Calculated properties

a-InGaZnO4 (cooling rate 3 K/ps), In atom (bonded to 5 O; 3.34 Å from the defect) at interstitial H (charge -1; as H on metal; nearest metals Ga at 1.7 Å, Zn at 1.8 Å, Ga at 2.5 Å, In at 2.9 Å and In at 3.2 Å) by r²SCAN (remark: such values missed their lab check, which had only other elements; a learned potential made the glass; usually not the lowest form at this charge) => C_Q(¹¹⁵In) 338 MHz, EFG tensor asymmetry 0.58